Computed values

Ti₄Fe₂Ir₄Pd₂Zn₃Ga (No. 42) by BLYP (remark: doubtful: it includes the strain energy of another functional's geometry) -> ΔE_mix vs. P4̄m2 Ti₂FeIr₂PdZn₂ and P4̄m2 Ti₂FeIr₂PdGa₂ -4.331 meV/atom